Computed values

Calculations on gaseous BCl2(iPr-amd) (name: dichloro(N,N'-diisopropylacetamidinato)borane) with binary-encounter-Bethe (BEB) theory on G0W0 levels//ωB97X-D3(BJ) (remark: not checked against measurements) yield an electron energy at the ionization cross section maximum of 72 eV.
Calculations on gaseous SiHCl3 (name: trichlorosilane (TCS)) with binary-encounter-Bethe (BEB) theory on G0W0 levels//ωB97X-D3(BJ) (remark: not checked against measurements) yield an electron energy at the ionization cross section maximum of 68 eV.
With binary-encounter-Bethe (BEB) theory on G0W0 levels//ωB97X-D3(BJ), we obtain for gaseous pyrimidine (remark: not checked against measurements) an electron energy at the ionization cross section maximum of 78 eV.
Calculations on gaseous AlMe (name: methylaluminium) with binary-encounter-Bethe (BEB) theory on G0W0 levels//ωB97X-D3(BJ) (remark: not checked against measurements) yield an electron energy at the ionization cross section maximum of 54 eV.
Calculations on gaseous GeFI (name: fluoroiodogermylene) with binary-encounter-Bethe (BEB) theory on G0W0 levels//ωB97X-D3(BJ) (remark: not checked against measurements) yield an electron energy at the ionization cross section maximum of 62 eV.
Calculations on gaseous SiF3(acac) (name: (acetylacetonato)trifluorosilane) with binary-encounter-Bethe (BEB) theory on G0W0 levels//ωB97X-D3(BJ) (remark: not checked against measurements) yield an electron energy at the ionization cross section maximum of 93 eV.
With binary-encounter-Bethe (BEB) theory on G0W0 levels//ωB97X-D3(BJ), we obtain for gaseous Sb(OMe) (name: methoxoantimony) (remark: not checked against measurements) an electron energy at the ionization cross section maximum of 66 eV.
Calculations on gaseous C2F5Cl (name: chloropentafluoroethane) with binary-encounter-Bethe (BEB) theory on G0W0 levels//ωB97X-D3(BJ) (remark: not checked against measurements) yield an electron energy at the ionization cross section maximum of 107 eV.